Calculated properties

crystal	space group	system	method	remark	result
3C-carborundum	-	vacancy–P defect pair (VSi–PSi), 3C polytype, charge -1, spin 1, about Cs symmetry, nucleus: P with 4 C at 1.70 to 1.85 Å, part of the defect, 3.71 Å from the atom with the most spin	HSE06	-	net unpaired spin inside the atomic Voronoi polyhedron -0.001 electrons
o-hafnium dioxide	Pca2<sub>1</sub>, orthorhombic	vacancy–Zr defect pair (VO–ZrHf), charge +1, spin 1/2, on the O site with 3 Hf at a mean 2.10 Å, about C1 symmetry, nucleus: Hf with 6 O at 2.03 to 2.18 Å, 3.88 Å from the atom with the most spin	HSE06	the electron may be partly the host's own	net unpaired spin inside the atomic Voronoi polyhedron 0.181 electrons; s-orbital spin population in the atom's PAW sphere 0.003 electrons; p contribution to the site's PAW-sphere spin magnetisation 0.005 electrons; d-orbital spin population in the atom's PAW sphere 0.069 electrons
GaAs (gallium monoarsenide)	-	Si–Ga defect pair (SiAs–GaAs), charge +1, spin 1, about Cs symmetry, nucleus: Ga with 3 As at 2.43 to 2.46 Å and 1 Ga at 2.58 Å, 2.58 Å from the atom with the most spin	DD-PBE0 on HSE06 geometries	the ground state is unsure	net unpaired spin inside the atomic Voronoi polyhedron 0.131 electrons
diamond cubic Si	Fd-3m	Au on Si's site next to interstitial vanadium (V, which isn't a vacancy), charge +2, spin 1, about C2v symmetry, nucleus: Si with 4 Si at 2.35 to 2.36 Å, 4.8 Å from the atom with the most spin, mean of 2 alike	PBEsol on HSE06 geometries	-	net unpaired spin inside the atomic Voronoi polyhedron 0.006 electrons